Simulation summary

AlGaN2 [P3m1], neutral V_Ga, supercell size: 36 atoms, reference: pure elements by revPBE+D3 (remark: doubtful: it includes the strain energy of another functional's geometry) -> E_f 7.57 eV
NiPdIr2Ge4 [Pm] by PW91 (remark: doubtful: it includes the strain energy of another functional's geometry) -> formation energy per atom -0.34 eV per atom
Ag2Na3Cl5 [Immm], neutral V_Na (site 1 of 2), supercell size: 30 atoms, reference: pure elements by MACE-MPA-0 (machine-learned potential) -> E_f 3.09 eV
Sn2Zr2S4Te3Se, atomically thin sheet by PBE (remark: doubtful: it includes the strain energy of another functional's geometry) -> enthalpy of mixing from the two-dimensional end members ZrSnS2Se2 and ZrSnS2Te2 of the same structure type -4.779 meV per atom
GaN(10-10) surface, d_slab = 5.5 Å by HSE06@PBE -> ionisation energy 6.62 eV [expt.: GaN (P63mc): ionisation energy 7.5 eV (p-type; sum of electron affinity and band gap)]
TaMoCN [P3m1], (11-20) surface, 5.9 Å film by r2SCAN+SOC -> calculated bandgap energy 0.00 eV
AlGaAsSb [R3m] by PBEsol (remark: doubtful) -> Hill shear modulus 30.16 GPa, Hill-averaged Young's modulus 77.17 GPa, c11 98.61 GPa, c12 40.77 GPa, c13 31.71 GPa, c33 119.6 GPa
spinel Al2CdS4 by PBE+D3(BJ) (remark: doubtful: it includes the strain energy of another functional's geometry) -> formation energy per atom -1.09 eV per atom
TiHfN2Cl2 [P21/m], atomically thin sheet, layer number N = 1 by HSE06 -> ionisation energy 6.99 eV
keatite (SiO2) [P43212], (001) slab, d_slab = 4.6 Å by MACE-MPA-0+D3(BJ) (machine-learned potential) -> γ_surf 1.42 J m-2 [expt.: SiO2 (amorphous): mean surface energy 0.26 J/m² (siloxane (Si-O-Si) surface)]
zinc-blende SnC(110) surface, film thickness: 8.9 Å, termination: H by HSE06@PBE -> ionisation energy 4.95 eV
GeSc2Se2Te2(010) surface [Imm2], d_slab = 8.6 Å by LDA -> ionisation energy 4.96 eV
Al3GaN4(11-20) surface [P3m1], d_slab = 7.8 Å by PBEsol -> ionisation energy 5.70 eV
Ga2NAs [P3m1], neutral V_Ga (4-fold site), supercell of 36 atoms by PBE -> electronic DOS in a window of about ±0.4 eV centered on the Fermi energy 0.149 states/eV per atom
Sc2InAlO6 [R3] by PW91 -> atomic volume 11.4 Å3/atom
ScSbSTe2 [Cm], sheet, 1 layer by PBE (remark: doubtful) -> ionisation energy 4.91 eV
Al2NiRu [P4/mmm] by r²SCAN (remark: doubtful: it includes the strain energy of another functional's geometry) -> formation energy per atom -0.75 eV per atom
α-MoO3 by vdW-DF2 -> reciprocal of the direction-averaged inverse hole effective mass 1.728 m_e
Ni2YB2C [I4/mmm], La_Y, on 1 of 5 sublattice sites by PBE (remark: doubtful: it includes the strain energy of another functional's geometry) -> substitution energy 0.89 eV
Al2InGa3As4N2 [Cm] by PBE (remark: doubtful: it includes the strain energy of another functional's geometry) -> mixing enthalpy with respect to P31m Al2InGa3As6 and P31m Al2InGa3N6 121.1 meV per atom
TaTiCo6Al4 [Pmm2] by r²SCAN -> total magnetic moment per atom 0.28 μ_B/atom
Ni2Al3 [R-3m] by PET-OMat-S (machine-learned potential) -> atomic volume 13.3 Å3/atom
Ge5Si [Cm], neutral Si_Ge (site 3 of 5), biaxially strained by +1.5% in the (11-20) plane ({110} in cubic notation), cell of 24 atoms, germanium-rich conditions by PET-OMat-S (machine-learned potential) -> E_f 0.00 eV
RuNi(11-20) surface [R-3m], d_slab = 6.6 Å by WC -> γ_surf 3.10 J m-2
MoSi4C5 [P3m1] by AM05 (remark: doubtful: the average over energy may be far from the value at the Fermi level itself, and can even change the other way) -> electronic DOS in a window of about ±0.4 eV centered on the Fermi energy 0.216 states/eV per atom
PbF4 [I4/mmm] by PBE+D3 (remark: doubtful) -> reciprocal of the direction-averaged inverse hole effective mass 3.550 m_e
In8TeSeS6 [Cm] by r2SCAN+D3(BJ)-ATM -> reciprocal of the direction-averaged inverse hole effective mass 0.887 m_e
AgLiF2(110) surface [I-42d], d_slab = 3.7 Å by HSE06@PBE -> ionisation energy 7.72 eV
MoTaGe2Si2(100) surface [C2/m], d_slab = 16.3 Å by PBEsol -> calculated bandgap energy 0.00 eV
CuCo(11-20) surface [P-6m2], d_slab = 4.9 Å by PBEsol -> work function 4.55 eV
Si3N4, (0001) film, about 7 Å thick, with P for the outermost N by PBEsol -> CBM depth below vacuum 4.37 eV
Mo2SiGe(100) surface [P21], d_slab = 14.8 Å by PBE -> work function 4.29 eV